Computed values

crystal, symmetry, functional, E_f [eV/atom], measured
Au1 Ge2 Pd8, C2/m, DFT-r2SCAN, -0.3, -
Al3 B1 Ca4 Cr1 O14 Si1, P1, r2SCAN+U, -3.2, -
Ba2 Ca1 Hf3 K1 O12 Ta1, P1, DFT-r2SCAN, -3.4, -
Ge4 S7 Se1 Sn4, P21, rev-vdW-DF2, -0.4, -
rhombohedral Sb2Se3, R-3m, rev-vdW-DF2, -0.3, "Sb2Se3 (Pnma): formation enthalpy = -30.5 kcal/mol (298 K, high-temperature calorimetry)"
MgAl, Pmma, DFT-r2SCAN, 0.0, -
SiO(O2), C2/c, DFT-r2SCAN, -1.8, -
La3 N5 Ru1, I4/mcm, r2SCAN+rVV10, -1.1, -